Task: estimate the r2SCAN meta-GGA result for 119Sn Mössbauer spectroscopy of hexagonal SnNb₄SiC₂ (P6̄m2).
Answer: Sn Mössbauer isomer shift with respect to CaSnO₃ or SnO₂ 1.97 mm/s, Sn quadrupole splitting 2.09 mm/s, Sn-site V_zz -25.2 ×10²¹ V/m² and Sn quadrupolar asymmetry parameter η_Q 0.00

Q: What does r2SCAN meta-GGA give for tetragonal AlPt₂SrGe (P4/nmm)?
A: The mean Bader charge on strontium atoms is 1.42 e, the mean Bader charge on platinum atoms is -1.75 e, the mean Bader charge on aluminum atoms is 1.83 e and the mean Bader charge on germanium atoms is 0.26 e.

Q: What does r2SCAN meta-GGA give for tetragonal Cr₂TmSi₂ (I4/mmm)?
A: The ΔH_f is -0.6 eV/atom.

Task: estimate the r2SCAN+rVV10 result for monoclinic C₆H₄BrN₃O₄ (P2₁/c).
Answer: electron occupation of the 2p subshell per nitrogen atom 2.5, occupied N 2p band center relative to the valence band maximum -7.08 eV, electron occupation of the 4p subshell per bromine atom 5.0 and occupied Br 4p band center relative to the valence band maximum -2.55 eV

Task: estimate the r2SCAN meta-GGA result for tetragonal VK₂RbO₄ (I4̄2m).
Answer: electron occupation of the 2p subshell per oxygen atom 5.0 and occupied O 2p band center relative to the valence band maximum -1.33 eV

Q: What does r2SCAN meta-GGA give for rhombohedral Fe₆Si (R3̄m)?
A: The net spin moment is 2.1 μB/atom.

Task: estimate the r2SCAN+rVV10 result for hexagonal AuRbTe (P6₃/mmc).
Answer: electron occupation of the 4p subshell per rubidium atom 6.0, centre of gravity of the occupied Rb 4p states with respect to the Fermi energy -11.89 eV, electron occupation of the 5d subshell per gold atom 9.8, centre of gravity of the occupied Au 5d states with respect to the Fermi energy -4.36 eV, electron occupation of the 5s subshell per tellurium atom 1.8 and centre of gravity of the occupied Te 5s states with respect to the Fermi energy -11.78 eV

Task: estimate the r2SCAN meta-GGA result for cubic AlIrRhMn (F4̄3m).
Answer: real dielectric function ε_1(633 nm) 4.8 and imaginary part of the dielectric function at 633 nm 21

Task: estimate the r2SCAN meta-GGA result for orthorhombic Bi₃Ba₅O₁₁ (Amm2).
Answer: mean Bader charge on barium atoms 1.57 e, mean Bader charge on bismuth atoms 2.16 e and mean Bader charge on oxygen atoms -1.31 e

Task: estimate the r2SCAN+U result for cubic USr₆O₈ (Fm3̄m).
Answer: net spin moment 0.1 μB/atom

Q: What does r2SCAN meta-GGA give for ScMg3In (R3m)?
A: The wavelength at the reflectance minimum is 490 nm and the reflectance at the dip is 50 %.

Q: What does r2SCAN+rVV10 give for orthorhombic Np₂Fr₂S₅ (Cmce)?
A: The ΔH_f is -1.7 eV/atom.

Task: estimate the r2SCAN meta-GGA result for SrCaPtAu (F-43m).
Answer: Fermi-level density of states g(E_F) in the presence of SOC 0.53 per eV per atom

Q: What does r2SCAN shifted to the HSE06 gap with spin–orbit coupling give for monoclinic Tl₃K₂RbI₆ (C2/m)?
A: The direct optical absorption onset E_onset at 1 μm⁻¹ is 3.45 eV, the calculated optical absorption onset relative to E_g is 0.09 eV, the direct optical absorption onset E_onset at 10 μm⁻¹ is 3.87 eV, the 589 nm absorption coefficient due to k-conserving transitions is 0.00 per μm and the ideal PCE at 0.5 μm absorber thickness (direct transitions only) is 1.5 %.

Task: estimate the r2SCAN meta-GGA result for tetragonal Y₄BSe₂S (I4̄m2).
Answer: B-site V_zz -0.57 ×10²¹ V/m², B quadrupolar asymmetry parameter η_Q 0.00, B quadrupolar coupling magnitude 0.555 MHz, maximum boron nuclear quadrupole resonance (NQR) frequency 0.278 MHz, S-site V_zz -1.45 ×10²¹ V/m² and S quadrupolar asymmetry parameter η_Q 0.00

Q: What does r2SCAN+rVV10 give for monoclinic Ta₂CrSe₆ (C2/m)?
A: The g(E_F) is 0.26 per eV per atom.

Q: What does r2SCAN meta-GGA give for Y2GeSi (Amm2)?
A: The electron occupation of the 4d subshell per yttrium atom is 2.2, the centre of gravity of the occupied Y 4d states with respect to the Fermi energy is -2.14 eV, the electron occupation of the 4s subshell per germanium atom is 1.3, the centre of gravity of the occupied Ge 4s states with respect to the Fermi energy is -9.00 eV, the electron occupation of the 4p subshell per germanium atom is 3.0 and the centre of gravity of the occupied Ge 4p states with respect to the Fermi energy is -2.99 eV.

Task: estimate the HSE06 hybrid DFT result for triclinic UTl₂K₃S₆ (P1̄).
Answer: calculated minimum direct energy gap 0.76 eV

Q: What does r2SCAN meta-GGA give for La6Mg4Pd13 (Im-3m)?
A: The unscreened Drude ħω_p is 2.70 eV, the lowest bulk plasmon energy is 10.18 eV, the opaque-surface solar absorptance α_sol is 46 %, the visible light transmission (VLT) through a 10 nm film is 27 % and the absorptive part ε_2 of the interband dielectric function averaged from 800 to 2500 nm is 33.

Q: What does r2SCAN meta-GGA give for tetragonal Al₆IrSr (P4/mmm)?
A: The electron occupation of the 5d subshell per iridium atom is 8.3, the centre of gravity of the occupied Ir 5d states with respect to the Fermi energy is -3.08 eV, the electron occupation of the 3p subshell per aluminum atom is 2.2 and the centre of gravity of the occupied Al 3p states with respect to the Fermi energy is -3.07 eV.

Task: estimate the r2SCAN meta-GGA result for rhombohedral Sn₂Pd₄MgLi (R3̄m).
Answer: width of the hyperbolic frequency range 0.00 eV and absorptive part ε_2 of the interband dielectric function averaged from 800 to 2500 nm 4.8

Task: estimate the r2SCAN meta-GGA result for tetragonal Al₃GaAu₄La₂ (P4̄m2).
Answer: minimum gold–aluminum bond distance d_min 2.53 angstrom, minimum gold–gallium bond distance d_min 2.61 angstrom and minimum lanthanum–gold bond distance d_min 3.39 angstrom

Q: What does HSE06 hybrid DFT give for monoclinic FeCsF₃ (C2/c)?
A: The calculated minimum direct energy gap is 4.07 eV.

Q: What does r2SCAN with spin–orbit coupling give for orthorhombic LiBO₄H₄ (Pbca)?
A: The spin-splitting energy ΔE (VB) is 0.00 meV, the k-linear spin-splitting coefficient of the valence band is 0.00 eV Å, the conduction-band spin splitting is 0.00 meV and the conduction-band spin-splitting coefficient α is 0.00 eV Å.